Relaxed structures from a DFT study of As on Ga's site at the P core of the perfect 60° dislocation in GaP (F-43m)

They can include metastable forms and reference structures, such as a clean host or a free molecule. Learned potentials proposed many of the starting structures, and made any amorphous part.

The defect in the dipole's cell (AsGa287P288, charge +2), relaxed in r2SCAN:
576
Lattice="18.2202 -18.9769 -0.8794 21.7806 18.9769 0.4988 0 0 15.4207" pbc="T T T"
P 23.849 -0.412 -0.223
P 22.118 -3.56 0.003
Ga 17.638 -2.756 -0.016
Ga 24.337 -2.754 0.007
P 20.068 -6.718 0.145
Ga 22.287 -5.929 0.126
P 15.48 -3.608 0.065
P 19.848 -16.202 0.192
Ga 15.502 -15.417 0.246
Ga 22.13 -15.401 0.193
P 22.294 -13.031 0.219
Ga 24.566 -12.272 0.239
Ga 17.865 -12.248 0.245
P 17.906 -9.884 0.246
P 24.619 -9.877 0.215
Ga 20.123 -9.085 0.204
P 26.879 -6.648 0.192
Ga 15.655 -5.961 0.2
P 29.165 -3.293 0.177
P 15.65 -13.056 0.302
Ga 26.875 -9.072 0.256
Ga 29.133 -5.757 0.256
P 10.674 -0.734 0.25
Ga 13.531 -9.151 0.358
P 13.49 -6.813 0.359
As 11.185 -2.995 0.352
P 11.328 -9.902 0.478
Ga 31.622 -2.633 0.47
Ga 9.133 -6.195 0.571
P 38.892 -0.414 0.635
P 6.894 -6.764 0.686
P 9.096 -3.859 0.686
P 32.248 -0.31 0.704
Ga 34.559 0.425 0.665
Ga 4.975 -2.732 0.84
P 35.061 2.76 0.804
Ga 33.119 6.757 0.921
P 5.51 -0.41 1.034
Ga 1.167 0.431 1.011
Ga 30.904 3.809 0.963
P 30.893 6.107 1.02
Ga 7.828 0.32 1.062
P 8.473 2.636 1.113
P 28.746 3.006 1.117
Ga 28.674 9.882 1.12
P 10.876 5.778 1.22
Ga 26.5 6.812 1.196
P 13.131 9.085 1.236
P 26.467 9.142 1.214
Ga 10.904 3.335 1.256
P 24.339 5.957 1.307
Ga 13.126 6.662 1.289
P 19.875 9.083 1.332
Ga 15.388 9.879 1.306
Ga 22.09 9.889 1.306
P 15.451 12.271 1.31
P 22.148 12.252 1.335
Ga 24.361 13.071 1.295
P 15.625 2.734 1.422
Ga 17.845 3.552 1.445
Ga 24.465 3.605 1.366
P 17.694 5.919 1.364
Ga 19.914 6.717 1.358
Ga 17.723 13.038 1.352
P 17.919 15.407 1.412
P 24.537 15.431 1.374
Ga 20.204 16.219 1.419
P 13.871 -0.491 1.527
P 22.315 2.757 1.455
Ga 16.038 0.388 1.601
P 20.527 -0.416 1.682
P 27.159 -0.338 1.704
Ga 22.698 0.411 1.665
P 18.755 -3.567 1.935
Ga 20.948 -2.762 1.902
P 25.572 -3.51 1.978
Ga 14.381 -2.776 1.954
Ga 27.828 -2.654 2.033
Ga 29.071 0.87 1.961
Ga 18.781 -15.4 2.128
Ga 21.189 -12.239 2.148
P 21.241 -9.868 2.135
Ga 23.483 -9.085 2.133
P 16.75 -6.738 2.131
P 23.447 -6.703 2.07
Ga 18.943 -5.928 2.064
Ga 25.685 -5.894 2.096
P 16.538 -16.227 2.161
P 18.95 -13.036 2.167
Ga 14.598 -12.246 2.245
P 27.996 -9.914 2.202
Ga 16.813 -9.096 2.178
P 30.266 -6.614 2.214
P 14.617 -9.903 2.275
Ga 12.365 -6.088 2.279
P 12.267 -3.713 2.277
Ga 10.225 -9.182 2.429
Ga 32.556 -5.883 2.353
P 32.715 -3.495 2.404
P 10.197 -6.865 2.494
Ga 35.063 -2.75 2.465
Ga 5.845 -5.968 2.645
P 35.573 -0.414 2.582
Ga 37.859 0.407 2.572
P 5.949 -3.626 2.725
Ga 8.143 -2.922 2.721
Ga 31.362 0.692 2.674
Ga 34.099 3.641 2.751
P 34.175 5.971 2.829
P 2.206 -0.39 2.931
P 31.897 2.965 2.861
P 8.763 -0.672 3.006
Ga 4.489 0.431 2.969
P 5.002 2.763 2.998
Ga 7.349 3.486 3.04
Ga 29.801 6.832 2.97
P 29.77 9.145 3.027
Ga 27.649 3.762 3.065
P 7.46 5.879 3.053
P 27.606 6.075 3.107
Ga 9.745 6.633 3.128
Ga 12.008 9.928 3.144
P 12.177 2.628 3.215
P 14.305 5.896 3.239
Ga 23.23 6.742 3.239
P 16.52 9.085 3.242
P 23.187 9.098 3.225
Ga 25.379 9.914 3.158
P 25.417 12.259 3.204
P 25.57 2.807 3.299
Ga 14.418 3.512 3.312
P 21.039 5.927 3.29
Ga 16.546 6.705 3.279
Ga 18.761 9.873 3.259
P 18.826 12.244 3.276
Ga 21.066 13.048 3.272
P 21.264 15.412 3.336
Ga 23.507 16.248 3.318
Ga 12.642 0.274 3.358
P 19.002 2.755 3.396
Ga 21.191 3.567 3.368
P 17.193 -0.416 3.575
P 23.849 -0.411 3.632
Ga 19.374 0.403 3.571
Ga 25.981 0.482 3.586
Ga 17.609 -2.756 3.832
P 15.443 -3.599 3.916
P 22.117 -3.56 3.858
Ga 24.336 -2.754 3.863
P 19.849 -16.203 4.048
P 20.066 -6.716 4.001
P 26.879 -6.647 4.048
Ga 22.286 -5.928 3.982
P 29.165 -3.293 4.032
Ga 15.502 -15.416 4.102
Ga 22.132 -15.402 4.051
P 22.295 -13.032 4.076
Ga 24.567 -12.271 4.095
Ga 17.865 -12.246 4.101
P 17.905 -9.882 4.102
P 24.62 -9.876 4.071
Ga 20.122 -9.084 4.06
Ga 26.875 -9.07 4.112
Ga 15.64 -5.951 4.052
Ga 29.133 -5.756 4.111
P 10.666 -0.629 4.121
P 15.65 -13.055 4.16
Ga 13.521 -9.119 4.207
P 13.467 -6.775 4.21
P 11.328 -9.897 4.336
Ga 11.146 -2.884 4.274
Ga 31.623 -2.633 4.325
Ga 9.096 -6.14 4.45
P 6.879 -6.785 4.547
P 38.894 -0.414 4.49
Ga 34.56 0.426 4.521
P 9.089 -3.848 4.574
P 32.248 -0.31 4.559
Ga 4.991 -2.738 4.694
P 35.061 2.761 4.659
Ga 30.904 3.812 4.818
Ga 33.119 6.763 4.776
P 5.519 -0.419 4.892
Ga 7.851 0.322 4.918
Ga 1.17 0.43 4.867
P 30.893 6.11 4.875
P 8.484 2.642 4.969
P 28.747 3.007 4.972
Ga 28.663 9.874 4.978
Ga 10.909 3.336 5.103
P 10.879 5.783 5.075
Ga 13.127 6.668 5.144
Ga 26.496 6.806 5.052
P 13.133 9.089 5.092
P 26.459 9.133 5.07
Ga 24.364 13.071 5.15
Ga 24.463 3.602 5.221
P 17.697 5.923 5.219
P 24.335 5.952 5.162
Ga 19.915 6.719 5.213
P 19.876 9.085 5.186
Ga 15.39 9.882 5.162
Ga 22.092 9.89 5.161
P 15.453 12.273 5.166
P 22.15 12.253 5.189
Ga 17.724 13.039 5.207
P 24.546 15.428 5.222
P 15.626 2.741 5.276
P 22.313 2.755 5.31
Ga 17.844 3.555 5.301
P 17.92 15.408 5.267
Ga 20.205 16.219 5.274
P 13.869 -0.492 5.372
P 20.524 -0.416 5.537
Ga 16.023 0.39 5.459
Ga 22.696 0.409 5.52
P 27.159 -0.337 5.559
P 18.742 -3.565 5.784
P 25.57 -3.51 5.834
Ga 14.351 -2.789 5.838
Ga 20.938 -2.763 5.752
Ga 29.071 0.872 5.816
P 23.446 -6.703 5.926
Ga 18.934 -5.925 5.918
Ga 27.827 -2.654 5.888
P 16.539 -16.227 6.017
Ga 18.782 -15.4 5.983
P 18.95 -13.036 6.022
Ga 21.189 -12.239 6.004
P 21.241 -9.868 5.99
Ga 16.807 -9.089 6.031
Ga 23.482 -9.085 5.989
P 16.74 -6.733 5.984
Ga 25.684 -5.894 5.952
Ga 14.594 -12.235 6.096
P 14.61 -9.889 6.123
P 27.996 -9.912 6.058
P 30.267 -6.613 6.069
P 12.265 -3.708 6.132
Ga 12.364 -6.032 6.158
Ga 32.557 -5.882 6.209
Ga 10.222 -9.166 6.285
P 10.2 -6.856 6.341
P 32.716 -3.495 6.26
Ga 35.065 -2.75 6.321
P 35.575 -0.414 6.437
Ga 37.861 0.407 6.428
Ga 5.836 -5.967 6.5
Ga 8.131 -2.957 6.546
Ga 31.362 0.693 6.528
P 5.929 -3.628 6.598
Ga 34.099 3.643 6.605
P 31.897 2.967 6.715
P 34.174 5.973 6.684
P 2.207 -0.392 6.787
Ga 4.491 0.422 6.82
Ga 29.8 6.833 6.826
P 8.759 -0.696 6.859
P 5.005 2.758 6.853
Ga 7.353 3.487 6.891
Ga 27.648 3.762 6.921
P 7.462 5.879 6.909
P 29.77 9.144 6.882
P 27.606 6.073 6.962
Ga 9.746 6.635 6.981
Ga 12.008 9.93 7
Ga 25.375 9.912 7.013
P 12.172 2.626 7.064
P 14.304 5.896 7.093
P 21.038 5.927 7.145
Ga 16.545 6.705 7.133
Ga 23.228 6.741 7.094
P 16.521 9.085 7.097
P 23.184 9.095 7.081
Ga 18.761 9.874 7.114
P 18.827 12.244 7.131
P 25.411 12.255 7.061
Ga 21.067 13.047 7.126
Ga 12.616 0.265 7.184
P 25.569 2.806 7.154
Ga 14.412 3.51 7.163
Ga 21.19 3.566 7.224
P 21.268 15.411 7.189
Ga 23.514 16.245 7.169
P 19.002 2.756 7.251
P 17.193 -0.416 7.429
Ga 19.371 0.404 7.427
Ga 25.98 0.481 7.441
P 23.847 -0.411 7.488
P 22.11 -3.56 7.711
Ga 17.619 -2.756 7.696
Ga 24.331 -2.754 7.717
Ga 22.282 -5.928 7.836
P 15.467 -3.597 7.78
P 19.85 -16.205 7.902
Ga 22.134 -15.405 7.902
P 22.296 -13.034 7.93
P 24.62 -9.878 7.927
Ga 20.119 -9.082 7.914
P 20.062 -6.715 7.854
P 26.879 -6.648 7.903
Ga 15.635 -5.946 7.912
P 29.165 -3.293 7.887
Ga 15.5 -15.412 7.955
P 15.648 -13.05 8.011
Ga 24.568 -12.274 7.95
Ga 17.863 -12.243 7.955
P 17.902 -9.88 7.955
Ga 26.875 -9.072 7.968
Ga 29.133 -5.757 7.967
P 10.66 -0.651 7.979
Ga 13.521 -9.118 8.066
P 13.468 -6.785 8.067
Ga 11.18 -2.915 8.09
P 11.327 -9.896 8.188
Ga 31.623 -2.633 8.18
Ga 9.098 -6.136 8.292
P 38.895 -0.415 8.346
P 6.88 -6.786 8.399
P 9.101 -3.847 8.414
P 32.248 -0.31 8.414
Ga 34.56 0.426 8.375
P 35.061 2.761 8.513
Ga 4.974 -2.742 8.551
Ga 33.117 6.765 8.631
P 5.517 -0.424 8.748
Ga 1.171 0.428 8.721
Ga 30.904 3.811 8.673
P 30.893 6.108 8.73
Ga 7.853 0.317 8.754
P 8.483 2.638 8.822
P 28.747 3.006 8.827
Ga 28.661 9.875 8.83
Ga 10.905 3.335 8.948
P 10.878 5.782 8.929
Ga 26.495 6.805 8.906
P 13.133 9.089 8.947
P 26.458 9.131 8.924
P 24.335 5.951 9.018
Ga 13.126 6.667 8.998
P 19.874 9.083 9.042
Ga 15.39 9.881 9.017
Ga 22.089 9.888 9.016
P 15.453 12.273 9.021
P 22.146 12.25 9.045
Ga 24.358 13.069 9.005
P 15.623 2.737 9.129
Ga 24.462 3.601 9.077
P 17.694 5.92 9.074
Ga 19.913 6.717 9.068
Ga 17.725 13.039 9.062
P 17.923 15.407 9.122
P 24.533 15.426 9.085
Ga 20.209 16.218 9.129
P 13.864 -0.501 9.214
P 22.312 2.755 9.166
Ga 17.84 3.552 9.155
Ga 16.016 0.385 9.308
P 20.523 -0.417 9.393
P 27.159 -0.338 9.414
Ga 22.695 0.409 9.376
P 18.748 -3.566 9.647
Ga 20.942 -2.764 9.613
P 25.57 -3.51 9.687
Ga 14.35 -2.794 9.687
Ga 27.827 -2.655 9.742
Ga 29.071 0.87 9.671
Ga 18.781 -15.4 9.836
P 21.24 -9.867 9.843
Ga 23.481 -9.085 9.843
P 16.742 -6.734 9.839
P 23.445 -6.703 9.779
Ga 18.936 -5.926 9.775
Ga 25.684 -5.894 9.806
P 16.538 -16.226 9.869
P 18.949 -13.035 9.874
Ga 21.188 -12.239 9.856
P 27.996 -9.918 9.915
Ga 16.808 -9.09 9.888
P 30.266 -6.615 9.925
Ga 14.595 -12.239 9.953
P 14.612 -9.894 9.979
Ga 12.364 -6.034 10.008
P 12.263 -3.712 10.001
Ga 10.222 -9.169 10.135
Ga 32.557 -5.884 10.064
P 32.716 -3.495 10.114
P 10.2 -6.86 10.189
Ga 35.064 -2.75 10.175
Ga 5.836 -5.969 10.347
P 35.574 -0.414 10.292
Ga 37.859 0.407 10.281
Ga 8.134 -2.965 10.367
Ga 31.362 0.692 10.384
P 5.93 -3.629 10.451
Ga 34.099 3.641 10.46
P 34.174 5.971 10.536
P 2.206 -0.393 10.645
P 31.897 2.966 10.57
P 8.761 -0.703 10.703
Ga 4.491 0.422 10.67
P 5.003 2.756 10.708
Ga 7.35 3.479 10.742
Ga 29.8 6.832 10.68
P 29.77 9.142 10.735
Ga 27.648 3.761 10.775
P 7.462 5.873 10.766
P 27.606 6.073 10.817
Ga 9.746 6.627 10.837
P 12.169 2.623 10.915
P 14.302 5.892 10.948
Ga 23.227 6.739 10.949
P 23.183 9.094 10.936
Ga 12.008 9.926 10.855
Ga 25.374 9.911 10.867
P 25.41 12.254 10.916
Ga 12.609 0.264 11.012
P 25.57 2.805 11.009
Ga 14.411 3.507 11.016
P 21.036 5.924 11.001
Ga 16.543 6.702 10.988
P 16.519 9.083 10.953
Ga 18.76 9.872 10.97
P 18.826 12.242 10.988
Ga 21.065 13.046 10.983
P 21.265 15.41 11.049
Ga 23.51 16.244 11.03
P 18.998 2.752 11.106
Ga 21.188 3.564 11.079
P 17.189 -0.422 11.281
P 23.849 -0.412 11.342
Ga 19.369 0.401 11.282
Ga 25.981 0.481 11.296
P 15.455 -3.604 11.639
P 22.118 -3.561 11.567
Ga 17.616 -2.759 11.557
Ga 24.337 -2.754 11.572
P 20.066 -6.717 11.709
Ga 22.286 -5.929 11.691
P 29.165 -3.293 11.742
P 19.847 -16.203 11.757
Ga 15.501 -15.416 11.809
Ga 22.13 -15.401 11.755
P 22.293 -13.031 11.784
Ga 24.566 -12.272 11.803
Ga 17.864 -12.246 11.809
P 17.905 -9.883 11.809
P 24.619 -9.877 11.781
Ga 20.122 -9.084 11.769
Ga 26.875 -9.072 11.822
P 26.878 -6.648 11.757
Ga 15.644 -5.952 11.769
Ga 29.133 -5.757 11.821
P 10.655 -0.633 11.839
P 15.65 -13.056 11.865
Ga 13.524 -9.129 11.923
P 13.473 -6.789 11.916
Ga 11.155 -2.894 11.913
P 11.329 -9.903 12.038
Ga 31.622 -2.633 12.035
Ga 9.096 -6.147 12.132
P 6.879 -6.787 12.25
P 38.892 -0.414 12.2
Ga 34.56 0.425 12.23
P 9.097 -3.853 12.252
P 32.248 -0.311 12.269
Ga 4.983 -2.744 12.403
P 35.061 2.76 12.368
Ga 30.904 3.81 12.528
Ga 33.119 6.758 12.484
P 5.513 -0.425 12.607
Ga 7.847 0.303 12.59
Ga 1.167 0.43 12.575
P 30.893 6.107 12.585
P 8.476 2.624 12.681
P 28.746 3.006 12.682
Ga 28.662 9.871 12.682
Ga 10.897 3.312 12.803
P 10.877 5.766 12.787
Ga 26.495 6.805 12.761
P 13.131 9.082 12.803
P 26.458 9.131 12.779
Ga 24.462 3.601 12.931
P 17.692 5.916 12.929
P 24.335 5.952 12.873
Ga 13.123 6.658 12.854
Ga 19.911 6.715 12.924
P 19.873 9.081 12.898
Ga 15.388 9.877 12.872
Ga 22.089 9.887 12.872
P 15.451 12.27 12.877
P 22.147 12.25 12.901
Ga 17.723 13.037 12.918
Ga 24.36 13.068 12.859
P 24.541 15.426 12.944
P 15.617 2.728 12.984
P 22.313 2.755 13.02
Ga 17.838 3.548 13.011
P 17.919 15.407 12.978
Ga 20.204 16.219 12.985
P 13.856 -0.508 13.068
P 20.526 -0.418 13.246
Ga 16.021 0.378 13.164
Ga 22.697 0.409 13.23
P 27.159 -0.338 13.269
P 18.758 -3.569 13.498
P 25.572 -3.51 13.543
Ga 20.95 -2.764 13.466
Ga 29.071 0.87 13.526
P 23.446 -6.704 13.635
Ga 18.944 -5.929 13.629
Ga 14.382 -2.776 13.561
Ga 27.828 -2.655 13.598
P 16.538 -16.227 13.725
Ga 18.781 -15.4 13.692
P 18.949 -13.036 13.731
Ga 21.189 -12.239 13.712
P 21.241 -9.868 13.699
Ga 16.813 -9.097 13.742
Ga 23.482 -9.085 13.698
P 16.75 -6.741 13.693
Ga 25.685 -5.894 13.661
Ga 14.598 -12.247 13.807
P 14.617 -9.903 13.832
P 27.995 -9.917 13.768
P 30.265 -6.615 13.779
P 12.263 -3.765 13.822
Ga 12.372 -6.118 13.876
Ga 32.556 -5.884 13.919
Ga 10.223 -9.195 13.987
P 10.196 -6.881 14.029
P 32.714 -3.496 13.97
Ga 35.062 -2.75 14.031
P 35.573 -0.414 14.147
Ga 37.858 0.407 14.137
Ga 5.84 -5.975 14.198
Ga 8.133 -2.976 14.192
Ga 31.361 0.692 14.239
P 5.934 -3.631 14.317
Ga 34.099 3.64 14.315
P 31.897 2.965 14.426
P 34.174 5.97 14.393
P 2.202 -0.391 14.498
Ga 4.482 0.432 14.522
Ga 29.799 6.828 14.536
P 8.75 -0.716 14.581
P 4.999 2.763 14.562
Ga 7.345 3.483 14.597
Ga 27.648 3.761 14.631
P 7.459 5.876 14.618
P 29.767 9.14 14.589
P 27.604 6.072 14.672
Ga 9.744 6.629 14.689
Ga 12.007 9.926 14.71
Ga 25.377 9.912 14.722
P 12.15 2.586 14.788
P 14.295 5.877 14.804
Ga 16.539 6.694 14.844
Ga 23.229 6.741 14.804
P 16.516 9.077 14.808
P 23.185 9.096 14.792
Ga 18.757 9.869 14.825
P 18.824 12.24 14.842
P 25.413 12.256 14.772
Ga 21.064 13.046 14.838
Ga 12.68 0.248 14.917
P 25.569 2.806 14.865
Ga 14.407 3.487 14.877
Ga 21.191 3.566 14.933
P 21.038 5.926 14.856
P 21.262 15.41 14.902
Ga 23.506 16.246 14.882
P 19.002 2.754 14.961
P 17.196 -0.42 15.136
Ga 19.376 0.403 15.136
Ga 25.981 0.481 15.151
